Simulation summary

The (101) surface of rutile VO2 [P42/mnm] (4.8 Å film) was studied in WC, where its work function Φ equals 5.06 eV. As measured, VO2 (P21/c) has a work function of 4.81 eV.